First-principles data

LAK on r2SCAN geometries predicts that a Zn atom (with a share of the trapped electrons; neighbours O at 1.86, 2.00 and 2.21 Å; nearest metal In at 2.60 Å; 1.64 Å from the defect) at an O vacancy holding one H (charge -1; as H on metal; the missing O was bonded to 1 In, 1 Ga and 2 Zn; nearest metals Zn at 1.6 Å, In at 2.0 Å, In at 2.2 Å, Zn at 2.3 Å and Ga at 3.0 Å) in amorphous In-Ga-Zn oxide (In:Ga:Zn = 4:2:3) (remark: such values missed their lab check; a learned potential made the glass; it may ionize in a larger cell; metals trap two of the electrons, and in HSE06 such forms are almost never as stable as charge +1; the sign means little, as η is near 1) has a zinc-67 quadrupolar coupling C_Q of -26.5 MHz and an electric field gradient asymmetry parameter of 0.94.
DFT (r2SCAN) gives a Zn atom (bonded to 4 O at 1.97 to 2.06 Å) in a-InGaZnO (In:Ga:Zn = 5:1:3) (pristine structure from quench run 3) (remark: such values missed their lab check; a learned potential made the glass) a zinc-67 quadrupolar coupling C_Q of 11.2 MHz and an electric field gradient asymmetry parameter of 0.49.
HSE06 on r2SCAN geometries gives a Zn atom (bonded to 5 O at 1.98 to 2.38 Å) in amorphous In-Ga-Zn oxide (In:Ga:Zn = 5:1:6) (defect-free, quenched sample 1) (remark: such values missed their lab check; a learned potential made the glass) a zinc-67 quadrupolar coupling C_Q of 18.8 MHz.
HSE06 on r2SCAN geometries predicts that a Zn atom (bonded to 3 O; to 4 O without the defect; 2.56 Å from the defect) at an O vacancy (charge 0; the missing O was bonded to 1 In and 3 Zn; nearest metals In at 1.9 Å, Zn at 2.0 Å, Zn at 2.5 Å, Zn at 2.6 Å and Zn at 3.3 Å) in amorphous In-Zn oxide (In:Zn = 1:2) (remark: such values missed their lab check; a learned potential made the glass; the structure isn't a minimum in HSE06; includes a lasting rearrangement of the glass) has a zinc-67 quadrupolar coupling C_Q of 56.0 MHz.
LAK on r2SCAN geometries gives a Zn atom (bonded to 4 O; 3.32 Å from the defect) at an O vacancy (charge +2; the missing O was bonded to 1 In and 3 Zn; nearest metals Zn at 2.0 Å, In at 2.2 Å, Zn at 2.4 Å, Zn at 2.7 Å and Zn at 3.3 Å) in amorphous InGaZnO4 (remark: such values missed their lab check; a learned potential made the glass; includes a lasting rearrangement of the glass; the sign means little, as η is near 1) a zinc-67 quadrupolar coupling C_Q of 29.5 MHz.
HSE06 on r2SCAN geometries predicts that a Zn atom (bonded to 5 O; 2.58 Å from the defect) at an O vacancy holding two H (charge 0; as two H on metals; the missing O was bonded to 4 In; nearest metals In at 2.1 Å, In at 2.2 Å, In at 2.2 Å, In at 2.3 Å and Zn at 3.5 Å) in amorphous In-Zn mixed oxide with a molar In-to-Zn ratio of 1:1 (remark: such values missed their lab check; a learned potential made the glass) has a zinc-67 quadrupolar coupling C_Q of -9.0 MHz.
r2SCAN with semicore states gives a Zn atom (bonded to 4 O at 1.91 to 2.06 Å) in a-InGaZnO (In:Ga:Zn = 2:2:1) (pristine structure from quench run 5) (remark: such values missed their lab check; a learned potential made the glass) a zinc-67 quadrupolar coupling C_Q of 16.9 MHz.
DFT (r2SCAN) predicts that a Zn atom (bonded to 4 O at 1.90 to 2.13 Å) in a-InGaZnO (In:Ga:Zn = 1:1:2) (pristine structure from quench run 5) (remark: such values missed their lab check; a learned potential made the glass; the sign means little, as η is near 1) has a zinc-67 quadrupolar coupling C_Q of 26.9 MHz and an electric field gradient asymmetry parameter of 0.94.
LAK on r2SCAN geometries predicts that a Zn atom (bonded to 4 O at 1.93 to 2.09 Å) in amorphous In-Ga-Zn oxide (In:Ga:Zn = 1:3:6) (defect-free, quenched sample 1) (remark: such values missed their lab check; a learned potential made the glass) has a zinc-67 quadrupolar coupling C_Q of 20.5 MHz.
r2SCAN with semicore states predicts that a Zn atom (bonded to 4 O at 1.94 to 2.02 Å) (the 3rd highest in coupling of 3 such) in amorphous Ga-Zn mixed oxide with a molar Ga-to-Zn ratio of 1:2 (pristine structure from quench run 2) (remark: such values missed their lab check; a learned potential made the glass) has a zinc-67 quadrupolar coupling C_Q of -19.5 MHz.
DFT (r2SCAN) gives a Zn atom (bonded to 3 O; to 4 O without the defect; 3.18 Å from the defect) at an O vacancy (charge +2; the missing O was bonded to 2 In and 1 Ga; nearest metals In at 2.2 Å, Ga at 2.9 Å, Zn at 3.2 Å, In at 3.4 Å and Ga at 3.8 Å) in a-InGaZnO (In:Ga:Zn = 2:1:1) (remark: such values missed their lab check; a learned potential made the glass) a zinc-67 quadrupolar coupling C_Q of 50.0 MHz and an electric field gradient asymmetry parameter of 0.07.
HSE06 on r2SCAN geometries gives a Zn atom (bonded to 4 O; 3.57 Å from the defect) at interstitial H (charge +1; as a hydroxyl; nearest metals Zn at 2.3 Å, Zn at 2.5 Å, Zn at 2.5 Å, In at 2.6 Å and Ga at 2.7 Å) in a-InGaZnO (In:Ga:Zn = 1:1:4) (remark: such values missed their lab check; a learned potential made the glass) a zinc-67 quadrupolar coupling C_Q of 14.8 MHz.
LAK on r2SCAN geometries predicts that a Zn atom (bonded to 4 O at 1.88 to 2.17 Å) in a-InGaZnO (In:Ga:Zn = 3:1:2) (pristine structure from quench run 5) (remark: such values missed their lab check; a learned potential made the glass) has a zinc-67 quadrupolar coupling C_Q of 39.9 MHz.
DFT (r2SCAN) predicts that a Zn atom (bonded to 4 O; 3.66 Å from the defect) at an O vacancy holding two H (charge 0; as two H on metals; the missing O was bonded to 3 In and 1 Zn; nearest metals In at 2.1 Å, Zn at 2.1 Å, In at 2.2 Å, In at 2.6 Å and Zn at 2.9 Å) in amorphous In-Zn mixed oxide with a molar In-to-Zn ratio of 1:3 (remark: such values missed their lab check; a learned potential made the glass) has a zinc-67 quadrupolar coupling C_Q of -24.4 MHz and an electric field gradient asymmetry parameter of 0.57.
DFT (r2SCAN) gives a Zn atom (bonded to 4 O; 3.53 Å from the defect) at an O vacancy holding one H (charge -1; as H on metal; the missing O was bonded to 4 Zn; nearest metals Zn at 1.7 Å, Zn at 2.1 Å, Zn at 2.2 Å, Zn at 2.7 Å and Ga at 3.1 Å) in amorphous Ga-Zn mixed oxide with a molar Ga-to-Zn ratio of 1:5 (remark: such values missed their lab check; a learned potential made the glass; it may ionize in a larger cell; metals trap two of the electrons, and in HSE06 such forms are almost never as stable as charge +1) a zinc-67 quadrupolar coupling C_Q of -21.0 MHz and an electric field gradient asymmetry parameter of 0.52.
HSE06 on r2SCAN geometries gives a Zn atom (neighbours O at 1.91, 1.94, 1.96 and 2.32 Å; nearest metal Ga at 2.82 Å; 2.35 Å from the defect) at interstitial H (charge +1; as a hydroxyl; nearest metals Zn at 2.4 Å, Zn at 2.5 Å, Ga at 2.6 Å, Zn at 2.7 Å and In at 2.7 Å) in a-InGaZnO (In:Ga:Zn = 1:3:2) (remark: such values missed their lab check; a learned potential made the glass) a zinc-67 quadrupolar coupling C_Q of 31.9 MHz and an electric field gradient asymmetry parameter of 0.45.
HSE06 on r2SCAN geometries predicts that a Zn atom (bonded to 4 O and 1 H; to 4 O without the defect; 2.12 Å from the defect) at interstitial H (charge -1; as H on metal; nearest metals Zn at 1.6 Å, Zn at 1.9 Å, Zn at 2.1 Å, Zn at 2.3 Å and Zn at 3.0 Å) in a-InGaZnO (In:Ga:Zn = 2:1:3) (remark: such values missed their lab check; a learned potential made the glass; usually not the lowest form at this charge) has a zinc-67 quadrupolar coupling C_Q of 32.9 MHz.